Simulation summary

Crystal & Space group & System & Method & Remark & Result & experiment \\
\hline
MgPbSn$_{2}$O$_{6}$ & R3 & N$_{O}$ defect (3-fold site), 1 in 18 & PBE0 & - & computed E$_{gap}$ (HOMO-LUMO) 1.900 eV; net spin magnetic moment per cell 1 Bohr magnetons; highest spin moment of any atom 0.337 Bohr magnetons & - \\
alpha-bismuth (0001) surface & - & 15.5 Å film & GGA-PBEsol & - & γ$_{surf}$ 0.3 J m-2 & Bi (phase not stated): mean surface energy 0.55 J/m² (523 K, approximate value) \\
Ga4TeSeS2 & P3m1 & - & PBEsol+D3(BJ) & - & cell volume per atom 23 Å3/atom & - \\
Pb$_{2}$CdHg$_{3}$Se$_{2}$Te$_{4}$ & Cm & - & PBE0 & doubtful: it includes the strain energy of another functional's geometry & energy of mixing ΔE$_{mix}$ (reference states: PbCd$_{2}$SeTe$_{2}$ and PbHg$_{2}$SeTe$_{2}$, both in space group Cm) 4.021 meV per atom & - \\
GaAlN2 & P3m1 & - & GGA-PBEsol & - & cell volume per atom 11 Å3/atom & - \\
wurtzite zinc oxide & P6$_{3}$mc & - & HSE06@PBE & - & computed largest energy gap near the Fermi level 2.573 eV; computed E$_{gap}$ (HOMO-LUMO) 2.573 eV & band gap 3.2 eV (wurtzite) \\
LaMn$_{2}$Ge$_{2}$ (101) surface & I4/mmm & 11.3 Å film & GGA-PBEsol & - & computed band gap 0.0 eV & - \\
HfSnS$_{4}$ & C2/m & 2D slab, 1 layer & DFT-LDA & doubtful: it includes the strain energy of another functional's geometry & formation energy per atom -1.0 eV/atom & - \\
Ge3C & P3m1 & - & GGA-PBE & - & DOS near E$_{F}$ (about ±0.2 eV) 0.193 states/eV per atom; average v$_{F}$ 4.706 10⁵ m/s & - \\
zincblende cadmium sulfide (110) surface & - & 14.6 Å film & PET-OMat-S+D3(BJ) (machine-learned potential) & - & γ$_{surf}$ 0.6 J m-2 & - \\
tetragonal scheelite KO$_{4}$I & - & Se$_{I}$ defect, 1 in 4 & optB88-vdW & - & computed largest energy gap near the Fermi level 1.858 eV; computed E$_{gap}$ (HOMO-LUMO) 0.124 eV & - \\
NbSSe & P63mc & sheet, 2 layers & GGA-PBE & - & computed band gap 0.0 eV & - \\